Simulation summary

r2SCAN run on Al/GaN(10-10) contact finished: interface energy E_int = -0.51 J/m^2
r2SCAN+rVV10 run on I4_1/amd LuVO4(100) on top of P2_1/m V2O5(001) finished: work of interfacial separation = 0.50 J/m^2, shortest nearest-neighbor distance across the interface = 2.42 Å, interface dipole barrier = 0.48 eV
r2SCAN+rVV10 with HSE06 band edges run on La(111) on LaScO3(100) finished: Schottky barrier Φ_n = 1.38 eV
r2SCAN run on Mg/β-Ga2O3(001) contact finished: interface energy E_int = -4.80 J/m^2
r2SCAN with HSE06 band edges run on crystalline Mo3YN4 on amorphous ZrO2 (remark: a learned potential made the glass; doubtful) finished: Schottky barrier Φ_p = 4.116 eV
r2SCAN run on GdB2 on α-Ga2O3(11-20) finished: interface energy E_int = -4.19 J/m^2
r2SCAN+rVV10 with HSE06 band edges run on R-3m Ba3V2O8(0001)/P6_3/mmc Al5C3N(0001) junction finished: band offset VBM(film) − VBM(substrate) = -3.18 eV, band offset CBM(film) − CBM(substrate) = -0.14 eV
r2SCAN+rVV10 run on Au(111) on TiO2(101) (anatase structure) finished: interface spacing = 2.33 Å
r2SCAN run on ZrO2/crystalline TiN interface, with 4.5 interfacial O atoms per nm² (remark: a learned potential made the glass; this method failed its lab check) finished: Φ_m,eff = 4.683 eV
r2SCAN+rVV10 with HSE06 band edges run on Fm-3m Pd(110)/C2/c NdB3O6(10-1) Schottky contact (remark: this method failed a lab check: a barrier's change between two metals on one substrate; 4f levels left out) finished: Schottky barrier Φ_n = 3.91 eV, Schottky barrier Φ_p = 3.54 eV
r2SCAN+rVV10 run on R-3m GeSb2Te4(0001) on Fm-3m CaF2(111) finished: work of interfacial separation = 0.21 J/m^2, shortest nearest-neighbor distance across the interface = 3.22 Å, interface dipole barrier = 0.18 eV
r2SCAN+rVV10 run on Pnma LaScO3(001) on Fm-3m Ag(110) (remark: this method missed its lab check) finished: electronic contribution to the film's out-of-plane dielectric constant = 4.73